DFT results

| Compound | Symmetry | System | Method | Remark | kL (T = 200 K) [W/mK] | kL (T = 400 K) [W/mK] | kL (T = 600 K) [W/mK] |
|---|---|---|---|---|---|---|---|
| 4H-carborundum | - | Fe-for-Si substitution (Fe_Si), 4H structure, defect on Si_h with net charge +2 and 2 unpaired electrons, carrier scattering not included, 1e20 defects per cm³, mean over crystal directions | r2SCAN + T-matrix and Boltzmann transport | this method missed its lab check on dopants that give free carriers; the defect's scattering is probably a little low; leaves out scattering by the defect's spin or reorientation | 415 | 162 | 106 |
| cubic aluminium arsenide | - | P interstitial defect (P_i), 1E20 defects/cc, defect charge -1, free-carrier scattering off | HSE06 (partly with r2SCAN force constants) + T-matrix and Boltzmann transport | the same calculation in r2SCAN missed its lab check on dopants that give free carriers; the defect's scattering is probably a little low; from a small supercell, whose images affect the defect strongly | 38.2 | 24.1 | 18.2 |
| alpha-aluminum(III) oxide | R-3c | N interstitial defect (N_i), charge state +3, free-carrier scattering neglected, defect concentration 1 × 10²⁰ cm⁻³, directionally averaged | PBEsol (partly with r2SCAN force constants) + T-matrix and Boltzmann transport | the same calculation in r2SCAN missed its lab check on dopants that give free carriers; the defect's scattering is probably a little low | 43.5 | 19.8 | 13.6 |
| beta-trisilicon tetranitride | - | Fe interstitial defect (Fe_i), charge state +2, 4 unpaired electrons, free-carrier scattering neglected, defect concentration 1 × 10²⁰ cm⁻³, directionally averaged | r2SCAN + T-matrix and Boltzmann transport | this method missed its lab check on dopants that give free carriers; the defect's scattering is probably a little low; leaves out scattering by the defect's spin or reorientation; this method makes the pure crystal's conductivity far too high; rough, as an atom is too loosely held to be harmonic | 197 | 99.8 | 65.5 |